bare TiN(100) vs. a-SiO₂, σ(OH) = 4.1 nm⁻², initial uptake of tricarbonyl(trimethylenemethane)ruthenium after the inhibitor methanethiol (100 Pa; a layer with a one-molecule gap in each cell wherever it stays), precursor partial pressure 10 Pa | transition-state theory on rev-vdW-DF2//r2SCAN+rVV10 (no better than guessing on published processes) (remark: this method missed its lab check on sticking probabilities; first steps on ideal surfaces, not a film's selectivity; one patch of a glass that a learned potential made; the limits are for a further step that takes 1 s or no time; the reference surface relaxed to a lower form; the slab has a lower form; this approach missed its lab check on selectivity; uptake on TiN(100) is rough) | lower limit of lg(r_TiN(100)/r_SiO₂) at 250 °C: -14.6 | lower limit of lg(r_TiN(100)/r_SiO₂) at 350 °C: -12.4 | upper bound of the log10 uptake-rate ratio of TiN(100) to SiO₂ at 250 °C: -12.2 | upper bound of the log10 uptake-rate ratio of TiN(100) to SiO₂ at 350 °C: -8.3